At the HSE06-D3(BJ)//r²SCAN+rVV10 level, the ligand transfer F* + AlCl2(CH3) → Cl* + AlFCl(CH3), which hands Cl to a top Sn atom (originally bonded to 5 O and 1 F) on fluorinated rutile SnO2(110) slab with 9.3 surface F per nm² (1.29 nm² surface cell) (remark: r2SCAN+rVV10 missed its lab check on barriers; a lower path may exist; sensitive to the slab's thickness; the product has a lower form) shows an effective activation energy E_a,eff (largest uphill climb from any state to a later one, desorption included) of 2.95 eV.
At the rev-vdW-DF2 level, outward diffusion of C at the ferromagnetic Ni(111) surface (2.1 C atoms/nm², from its most stable site 2.15 to 4.3 Å deep to that up to 2.15 Å deep) (remark: this method missed its lab check) shows a zero-point-exclusive overall barrier height of 1.92 eV, a zero-point energy correction to the barrier of -0.02 eV and an attempt frequency at 300 °C of 8.1e+12 s⁻¹.
According to RPBE//r²SCAN+rVV10, the ligand transfer F* + Htfac → tfac* + HF (tfac = trifluoroacetylacetonate), which hands tfac to a top Hf atom (originally bonded to 5 F and 3 O) on fluorinated m-HfO2(-111) with 18.3 F/nm² (1.31 nm² surface cell) (remark: r2SCAN+rVV10 missed its lab check on barriers; includes a rearrangement after desorption; the barrier may be largely the molecule's release from another site; the starting site has a lower form; the surface is metastable, as it has a lower form) has an effective activation energy E_a,eff (largest uphill climb from any state to a later one, desorption included) of 2.39 eV.
According to RPBE on rescaled rev-vdW-DF2 geometries, inward diffusion of O at the Si-terminated C49-TiSi2(021) surface (axes a < c < b, the most weakly bound atom of an adsorbed layer of 4.9 O atoms/nm² (4 per cell), with the others left on the surface, from its most stable site up to 2.37 Å deep to that 2.37 to 4.73 Å deep) (remark: not checked against measurements; the real surface would probably be partly covered by its own adatoms) has a zero-point-exclusive overall barrier height of 1.77 eV.
According to rev-vdW-DF2//r²SCAN+rVV10, the ligand transfer F* + SnCl4 → Cl* + SnFCl3, which hands Cl to a top Al atom (originally bonded to 3 O and 3 F) on fluorinated α-Al2O3(0001), with 15.3 F per nm² (1.37 nm² cell) (remark: r2SCAN+rVV10 missed its lab check on barriers; a lower path may exist; a surface atom is also pulled from its site; the product has a lower form) has an effective activation energy E_a,eff (largest uphill climb from any state to a later one, desorption included) of 3.14 eV.
According to BEEF-vdW on rescaled rev-vdW-DF2 geometries, F diffusion into the Rh(100) surface (1.7 F atoms/nm² coverage, out of the favoured surface site into the favoured site 2.15 to 4.3 Å below the surface) (remark: not checked against measurements; the saddle leads to a state with a displaced host atom) has a zero-point-exclusive overall barrier height of 5.16 eV.
At the BEEF-vdW on rescaled rev-vdW-DF2 geometries level, O diffusion into the Pd(111) surface (10.1 at./nm² of adsorbed O (6 per simulation cell), surface-to-subsurface migration of the weakest-bound atom between its most stable sites, final depth up to 2.15 Å, others as surface spectators) (remark: not checked against measurements; the highest saddle may be that of a move along the surface; the saddle leads to a state with another adatom moved) shows a zero-point-exclusive overall barrier height of 0.55 eV.
According to rev-vdW-DF2, inward diffusion of F at the Mo/Si-terminated tetragonal MoSi2(110) surface (the most weakly bound atom of an adsorbed layer of 5.6 F atoms/nm² (3 per cell), with the others left on the surface, from its most stable site on the surface to that 2.15 to 4.3 Å deep) (remark: not checked against measurements; a lower route may have been missed; the saddle leads to a state with a displaced host atom) has a zero-point-exclusive overall barrier height of 4.98 eV.
At the RPBE//r²SCAN+rVV10 level, the ligand transfer F* + Al(CH3)3 → CH3* + AlF(CH3)2, which hands CH3 to a top Zn atom (originally bonded to 4 F and 1 O; already with 1 CH3 in place of as many F; already 4.5 Å from its original site) on fluorinated (10-10) facet of wurtzite-phase ZnO carrying 11.9 F per square nanometre (1.34 nm² surface cell) (remark: r2SCAN+rVV10 missed its lab check on barriers; a higher saddle may lie on the way; a lower path may exist; a more strongly bound state lies off this path; the barrier may be largely the molecule's release from another site; the surface is metastable, as it has a lower form) shows an effective activation energy E_a,eff (largest uphill climb from any state to a later one, desorption included) of 1.01 eV.
According to HSE06-D3(BJ)//r²SCAN+rVV10, the ligand transfer F* + TiCl4 → Cl* + TiFCl3, which hands Cl to the added Al atom (originally bonded to 5 F; already with 2 Cl in place of as many F) on (01-12) face of α-AlF3 after addition of one AlF3 formula unit (1.92 nm² surface cell) (remark: r2SCAN+rVV10 missed its lab check on barriers; a higher saddle may lie on the way; a lower path may exist; other bonds change too; the barrier may be largely the molecule's release from another site; the product has a lower form) has an effective activation energy E_a,eff (largest uphill climb from any state to a later one, desorption included) of 2.43 eV.
At the ωB97M-V//r²SCAN+rVV10 level, the reaction N-H* + Ni(iPr-amd)2 → N-Ni(iPr-amd)* + HiPr-amd (first ligand exchange; iPr-amd = N,N'-diisopropylacetamidinato) on β-Si3N4(0001) with mixed NH2 (6.0 per nm²) and NH (6.0 per nm²) termination (1.50 nm² surface cell) (remark: r2SCAN+rVV10 missed its lab check on barriers; a higher saddle may lie on the way; a spin crossing wasn't calculated; the path ends above the lowest product, and the step's own rise may be far lower) shows a maximum uphill energy along the full pathway through desorption, from any state to any later one of 1.80 eV.
According to r²SCAN+rVV10 on rescaled rev-vdW-DF2 geometries, outward hopping of atomic H at the Cu(100) facet (6 H* per cell, areal density 10.2 nm⁻², weakest-binding H emerging from its minimum-energy site ≤ 2.15 Å deep to its minimum-energy surface site, other H* staying adsorbed) (remark: not checked against measurements; a host atom moved far off its site; metastable, as a structure with another adatom moved lies lower; the saddle leads to a state with another adatom moved) has a zero-point-exclusive overall barrier height of 0.00 eV.
According to HSE06-D3(BJ)//r²SCAN+rVV10 with a ωB97M-V cluster correction, the etch step (*Ge)(*GeH)2Ge• + FNO(g) → (*Ge)(*GeH)2GeF + NO(g) (the dangling bond taking F from FNO) on Ge(110) with a monolayer of H (one on each outermost Ge atom) (1.36 nm² surface cell) (remark: r2SCAN+rVV10 missed its lab check on barriers; a lower path may exist; no saddle was found; semilocal DFT tends to lower or remove radicals' barriers) has a largest forward energy span between any two states of the reaction profile, including desorption of 0.12 eV.
At the rev-vdW-DF2//r²SCAN+rVV10 level, the etch step (*Si)(*SiH)2SiH → the surface without it + SiH2(g) (SiH2 leaving, with its neighbour's H) on Si(110) with a monolayer of H (one on each outermost Si atom) (1.25 nm² surface cell) (remark: r2SCAN+rVV10 missed its lab check on barriers; a spin crossing wasn't calculated; for the first to leave a perfect terrace; the products lie above the transition state; the saddle covers only part of the step) shows a largest forward energy span between any two states of the reaction profile, including desorption of 5.21 eV.
At the RPBE//r²SCAN+rVV10 level, the ligand transfer F* + HI → I* + HF, which hands I to a top La atom (originally bonded to 9 F) on LaF3(0001) slab (1.33 nm² surface cell) (remark: r2SCAN+rVV10 missed its lab check on barriers; a higher saddle may lie on the way; a lower path may exist; a more strongly bound state lies off this path; other bonds change too; the saddle may be that of another motion) shows an effective activation energy E_a,eff (largest uphill climb from any state to a later one, desorption included) of 0.30 eV.
At the ωB97M-V//r²SCAN+rVV10 level, the ligand transfer F* + WCl6 → Cl* + WFCl5, which hands Cl to a top Hf atom (originally bonded to 6 F) on HfF4(100) slab (1.52 nm² surface cell) (remark: r2SCAN+rVV10 missed its lab check on barriers; a more strongly bound state lies off this path) shows an effective activation energy E_a,eff (largest uphill climb from any state to a later one, desorption included) of 0.94 eV.